HF adsorbate on Si–H-functionalized α-cristobalite SiO₂(101) (Si–H: 4.9 nm⁻²), not dissociated, surface concentration 0.61E14 cm-2 by ωB97M-V//r²SCAN+rVV10 (remark: not checked against measurements) → adsorption energy E_ads (negative = exothermic) -0.30 eV